Simulation summary

| Compound | Symmetry | System | Theory | Result |
|---|---|---|---|---|
| tetragonal InMoSbO6 | P42nm, #102 | - | r2SCAN | slope of Eg versus pressure -3.8 meV/GPa; calculated slope of Eg versus the natural logarithm of volume 0.79 eV; calculated direct-gap volume deformation potential aV 1.01 eV; slope of ln(magnetic moment) vs. ln(volume) 0.16; bulk modulus (K) 208 GPa |
| hexagonal RbPaTe3 | P63/mmc, #194 | - | HSE06 | calculated energy band gap 0.15 eV |
| γ-Ni31Si12 | - | - | r2SCAN | average QTAIM atomic volume of Ni 10.8 Å³; average QTAIM atomic volume of Si 10.4 Å³ |
| tetragonal Ti3Rh2Ir | P4/mmm, #123 | Ir-193 Moessbauer spectrometry | r2SCAN | Ir isomer shift δ (vs. Ir metal) 1.36 mm/s |